1. BeSe (F-43m), in tension along [100], other stresses relaxed: r²SCAN separation of the beryllium–selenium neighbours most extended by the load at 27.5% applied tensile strain 2.409 Å